Calculated properties

a-InGaZnO4 obtained at a quenching rate of 3 K ps⁻¹, In atom (bonded to 5 O at 2.10 to 2.35 Å), defect-free, melt-quenched sample 7
functional: HSE06 on r2SCAN geometries
remark: such values missed their lab check, which had only other elements; a learned potential made the glass; the sign means little, as η is near 1
¹¹⁵In quadrupolar coupling constant C_Q: 169 MHz